DFT results

Calculations on the yttrium tin silicide Y3Sn2Si2 (space group C2/m, monoclinic) with r²SCAN yield a number of electrons in occupied 3p states per Si atom of 2.9 and a barycentre of the filled part of the Si 3p band referenced to the Fermi energy of -3.87 eV.
With r²SCAN, we obtain for samarium(III) selenite (space group P-1, triclinic) a number of electrons in occupied 5d states per Sm atom of 1.1, a barycentre of the filled part of the Sm 5d band referenced to the valence band edge Ev of -3.28 eV, a number of electrons in occupied 4p states per Se atom of 2.1, a barycentre of the filled part of the Se 4p band referenced to the valence band edge Ev of -4.73 eV, a number of electrons in occupied 2p states per O atom of 4.9 and a barycentre of the filled part of the O 2p band referenced to the valence band edge Ev of -2.50 eV.
Calculations on orthorhombic HoPdAl with r²SCAN yield a number of electrons in occupied 5d states per Ho atom of 2.1, a barycentre of the filled part of the Ho 5d band referenced to the Fermi energy of -2.59 eV, a number of electrons in occupied 4d states per Pd atom of 9.2, a barycentre of the filled part of the Pd 4d band referenced to the Fermi energy of -3.98 eV, a number of electrons in occupied 3p states per Al atom of 2.3 and a barycentre of the filled part of the Al 3p band referenced to the Fermi energy of -2.80 eV.
With r²SCAN+rVV10, we obtain for C12H12BrIO2 (space group P-1, triclinic) a number of electrons in occupied 5p states per I atom of 5.0, a barycentre of the filled part of the I 5p band referenced to the valence band edge Ev of -0.93 eV, a number of electrons in occupied 4p states per Br atom of 5.0 and a barycentre of the filled part of the Br 4p band referenced to the valence band edge Ev of -2.00 eV.
Calculations on the silver cobalt palladium oxide Ag3CoPd3O8 (space group C2/m, monoclinic) with r²SCAN+U yield a number of electrons in occupied 4d states per Ag atom of 9.8, a barycentre of the filled part of the Ag 4d band referenced to the Fermi energy of -3.37 eV, a number of electrons in occupied 3d states per Co atom of 7.2, a barycentre of the filled part of the Co 3d band referenced to the Fermi energy of -3.09 eV, a number of electrons in occupied 4d states per Pd atom of 8.2 and a barycentre of the filled part of the Pd 4d band referenced to the Fermi energy of -3.99 eV.
Calculations on the hafnium zirconium germanide Hf2ZrGe (space group Cmcm, orthorhombic) with r²SCAN yield a number of electrons in occupied 5d states per Hf atom of 3.0, a barycentre of the filled part of the Hf 5d band referenced to the Fermi energy of -1.55 eV, a number of electrons in occupied 4d states per Zr atom of 3.0, a barycentre of the filled part of the Zr 4d band referenced to the Fermi energy of -1.34 eV, a number of electrons in occupied 4s states per Ge atom of 1.3 and a barycentre of the filled part of the Ge 4s band referenced to the Fermi energy of -9.04 eV.
Calculations on CsBi2Br7 (space group P-1) with r²SCAN+rVV10 yield a number of electrons in occupied 5p states per Cs atom of 6.0, a barycentre of the filled part of the Cs 5p band referenced to the valence band edge Ev of -6.65 eV, a number of electrons in occupied 6s states per Bi atom of 2.0, a barycentre of the filled part of the Bi 6s band referenced to the valence band edge Ev of -9.36 eV, a number of electrons in occupied 6p states per Bi atom of 2.0 and a number of electrons in occupied 4p states per Br atom of 5.4.
Calculations on intermetallic LaIn2Ga (space group P4/mmm, tetragonal) with r²SCAN yield a number of electrons in occupied 5p states per In atom of 1.8, a barycentre of the filled part of the In 5p band referenced to the Fermi energy of -2.63 eV, a number of electrons in occupied 4s states per Ga atom of 1.3, a barycentre of the filled part of the Ga 4s band referenced to the Fermi energy of -5.51 eV, a number of electrons in occupied 4p states per Ga atom of 1.8 and a barycentre of the filled part of the Ga 4p band referenced to the Fermi energy of -2.26 eV.
With r²SCAN, we obtain for intermetallic LaPd2Ga4 (space group Pnma, orthorhombic) a number of electrons in occupied 5d states per La atom of 2.1, a barycentre of the filled part of the La 5d band referenced to the Fermi energy of -2.39 eV, a number of electrons in occupied 4f states per La atom of 0.2, a barycentre of the filled part of the La 4f band referenced to the Fermi energy of -1.66 eV, a number of electrons in occupied 4d states per Pd atom of 9.2 and a barycentre of the filled part of the Pd 4d band referenced to the Fermi energy of -3.71 eV.
With r²SCAN+rVV10, we obtain for the potassium copper plutonium selenide K2Cu2PuSe4 (space group C2/m, monoclinic) a number of electrons in occupied 3p states per K atom of 6.0, a barycentre of the filled part of the K 3p band referenced to the valence band edge Ev of -14.23 eV, a number of electrons in occupied 3d states per Cu atom of 9.7, a barycentre of the filled part of the Cu 3d band referenced to the valence band edge Ev of -2.07 eV, a number of electrons in occupied 6d states per Pu atom of 2.4 and a number of electrons in occupied 5f states per Pu atom of 5.2.
Calculations on Mn2PtGa (space group P4/mmm) with r²SCAN yield a number of electrons in occupied 4p states per Ga atom of 2.7 and a barycentre of the filled part of the Ga 4p band referenced to the Fermi energy of -3.85 eV.
Calculations on CoCr3P6Te2O24 (space group P1, triclinic) with r²SCAN+U yield a number of electrons in occupied 5s states per Te atom of 1.7, a barycentre of the filled part of the Te 5s band referenced to the valence band edge Ev of -10.30 eV, a number of electrons in occupied 5p states per Te atom of 2.0, a barycentre of the filled part of the Te 5p band referenced to the valence band edge Ev of -5.03 eV, a number of electrons in occupied 2p states per O atom of 5.0 and a barycentre of the filled part of the O 2p band referenced to the valence band edge Ev of -3.93 eV.
Calculations on intermetallic Sc8Ru2Ag (space group Imm2, orthorhombic) with r²SCAN yield a number of electrons in occupied 3d states per Sc atom of 1.9, a barycentre of the filled part of the Sc 3d band referenced to the Fermi energy of -1.36 eV, a number of electrons in occupied 4d states per Ru atom of 7.6, a barycentre of the filled part of the Ru 4d band referenced to the Fermi energy of -2.15 eV, a number of electrons in occupied 4d states per Ag atom of 9.7 and a barycentre of the filled part of the Ag 4d band referenced to the Fermi energy of -5.39 eV.
With r²SCAN, we obtain for intermetallic Ca3Pd3Pt (space group Cmcm, orthorhombic) a number of electrons in occupied 4d states per Pd atom of 9.6, a barycentre of the filled part of the Pd 4d band referenced to the Fermi energy of -2.90 eV, a number of electrons in occupied 5d states per Pt atom of 9.3 and a barycentre of the filled part of the Pt 5d band referenced to the Fermi energy of -2.67 eV.
Calculations on intermetallic Ti4MnCo5 (space group P4/mmm, tetragonal) with r²SCAN yield a number of electrons in occupied 3d states per Ti atom of 2.9, a barycentre of the filled part of the Ti 3d band referenced to the Fermi energy of -2.39 eV, a number of electrons in occupied 3d states per Mn atom of 5.7, a barycentre of the filled part of the Mn 3d band referenced to the Fermi energy of -2.37 eV, a number of electrons in occupied 3d states per Co atom of 7.8 and a barycentre of the filled part of the Co 3d band referenced to the Fermi energy of -2.48 eV.
With r²SCAN, we obtain for the lanthanum nickel gallium germanide La2Ni3GaGe4 (space group P-4m2, tetragonal) a number of electrons in occupied 4s states per Ga atom of 1.0, a barycentre of the filled part of the Ga 4s band referenced to the Fermi energy of -7.50 eV, a number of electrons in occupied 4p states per Ga atom of 2.1, a barycentre of the filled part of the Ga 4p band referenced to the Fermi energy of -4.46 eV, a number of electrons in occupied 4s states per Ge atom of 1.3 and a barycentre of the filled part of the Ge 4s band referenced to the Fermi energy of -8.92 eV.
Calculations on intermetallic SrScAu2Ga2 (space group P-3m1, trigonal) with r²SCAN yield a number of electrons in occupied 4p states per Ga atom of 2.8 and a barycentre of the filled part of the Ga 4p band referenced to the Fermi energy of -2.44 eV.
Calculations on the strontium nickel titanium sulfide SrNiTiS3 (space group P21/m, monoclinic) with r²SCAN yield a number of electrons in occupied 3d states per Ni atom of 8.9, a barycentre of the filled part of the Ni 3d band referenced to the valence band edge Ev of -1.95 eV, a number of electrons in occupied 3d states per Ti atom of 2.7, a barycentre of the filled part of the Ti 3d band referenced to the valence band edge Ev of -3.19 eV, a number of electrons in occupied 3p states per S atom of 4.9 and a barycentre of the filled part of the S 3p band referenced to the valence band edge Ev of -4.37 eV.
Calculations on the yttrium iron aluminum carbide Y2Fe2Al2C (space group C2/m, monoclinic) with r²SCAN yield a number of electrons in occupied 4d states per Y atom of 2.1, a barycentre of the filled part of the Y 4d band referenced to the Fermi energy of -2.31 eV, a number of electrons in occupied 3d states per Fe atom of 6.7, a barycentre of the filled part of the Fe 3d band referenced to the Fermi energy of -2.58 eV, a number of electrons in occupied 3p states per Al atom of 2.4 and a barycentre of the filled part of the Al 3p band referenced to the Fermi energy of -2.27 eV.
Calculations on the thulium nickel germanide TmNi2Ge2 (space group I4/mmm, tetragonal) with r²SCAN yield a number of electrons in occupied 4p states per Ge atom of 3.1 and a barycentre of the filled part of the Ge 4p band referenced to the Fermi energy of -3.77 eV.
Calculations on CaFe2Sb2(PO4)6 (space group R-3, rhombohedral) with r²SCAN+U yield a number of electrons in occupied 3p states per P atom of 1.0, a barycentre of the filled part of the P 3p band referenced to the valence band edge Ev of -5.04 eV, a number of electrons in occupied 2p states per O atom of 5.1 and a barycentre of the filled part of the O 2p band referenced to the valence band edge Ev of -2.75 eV.
With r²SCAN, we obtain for intermetallic Ti2Mo5 (space group R-3m, rhombohedral) a number of electrons in occupied 3d states per Ti atom of 2.8, a barycentre of the filled part of the Ti 3d band referenced to the Fermi energy of -1.59 eV, a number of electrons in occupied 4d states per Mo atom of 5.3 and a barycentre of the filled part of the Mo 4d band referenced to the Fermi energy of -2.22 eV.
Calculations on Sc4Ir7Ga6 (space group Im-3m) with r²SCAN yield a number of electrons in occupied 3d states per Sc atom of 1.8, a barycentre of the filled part of the Sc 3d band referenced to the Fermi energy of -2.51 eV, a number of electrons in occupied 5d states per Ir atom of 8.0, a barycentre of the filled part of the Ir 5d band referenced to the Fermi energy of -2.74 eV, a number of electrons in occupied 4s states per Ga atom of 1.2 and a barycentre of the filled part of the Ga 4s band referenced to the Fermi energy of -6.89 eV.
With r²SCAN, we obtain for intermetallic Dy2Ni2In (space group Cmmm, orthorhombic) a number of electrons in occupied 5d states per Dy atom of 2.2, a barycentre of the filled part of the Dy 5d band referenced to the Fermi energy of -2.31 eV, a number of electrons in occupied 3d states per Ni atom of 8.9, a barycentre of the filled part of the Ni 3d band referenced to the Fermi energy of -1.92 eV, a number of electrons in occupied 5s states per In atom of 1.2 and a barycentre of the filled part of the In 5s band referenced to the Fermi energy of -5.73 eV.